Q: What does LDA on r2SCAN+rVV10 geometries give for a short-circuited W(110)/ZrO₂(001)/W(110) capacitor with a polar Pca2_1 film (8 cation planes thick, bcc W strained to fit the film, abrupt single-domain model, polarization counted from cubic fluorite, with 1 O added for each outermost cation at its top interface, polarized away from the top interface) (remark: not checked against measurements; includes any change in the interface's reconstruction)?
A: The relative formation energy ΔEf (stoichiometric interface as zero, O₂ reservoir at 0 K, uncorrected) is -4.29 eV per O added.

Q: What does DFT-r2SCAN give for H_i in the interfacial region of Si₃N₄ on Si(111) (interface 1, 2.4 Å on the Si side, 1 Si coordination for charge +1, 1 Si coordination for charge -1, EF = EV of Si, μ referenced to H₂ molecules) (remark: one site in one model; not checked against measurements)?
A: The formation energy for a defect charge of +1 is -0.01 eV, the formation energy for a defect charge of 0 is 1.26 eV and the formation energy for a defect charge of -1 is 1.99 eV.

Task: estimate the DD-r2SCAN result for O-site N (N_O) in zircon (ZrSiO₄) (net magnetization 1 μB (q = +2), 0 μB (q = +1), metastable geometry for q = +2) (remark: one charge is never the lowest (negative U); the same atoms are lower as another defect; such values missed their lab check).
Answer: ΔE_rel at q = +2, initial geometry q = +1 1.43 eV, Huang–Rhys factor S for relaxation in charge state +2 from the geometry of charge state +1 28, ħω_eff, charge state q = +2, along the +2/+1 configuration coordinate 46 meV, ΔE_rel at q = +1, initial geometry q = +2 1.52 eV, Huang–Rhys factor S for relaxation in charge state +1 from the geometry of charge state +2 27 and ħω_eff, charge state q = +1, along the +2/+1 configuration coordinate 50 meV

Task: estimate the rev-vdW-DF2//r2SCAN+rVV10 result for the reaction Sc* + 3 F* + 2 CH3OH(g) → Sc vacancy + ScF(OCH3)2(g) + 2 HF(g) at a top Sc atom (originally bonded to 6 F) on sixfold-coordinated site on ScF₃(100) (A = 1.62 nm² per surface cell) (remark: r2SCAN+rVV10 missed its lab check on which materials etch; includes a rearrangement of the surface; the vacancy's form may be peculiar to r2SCAN+rVV10).
Answer: overall reaction energy per removed atom 5.32 eV